DFT results

When Si on Ga's site with added H near the interface of pseudomorphic Al0.25Ga0.75N on GaN(0001) (at a depth of 3.6 Å in GaN, measured from interface 1 between its Ga face (0001) and Al₀.₂₅Ga₀.₇₅N) is calculated with DFT-r2SCAN (remark: one site in one model; not checked against measurements), the H trapping energy relative to the H interstitial 5.3 Å into GaN (positive = bound), E_F = E_C of GaN is 0.64 eV.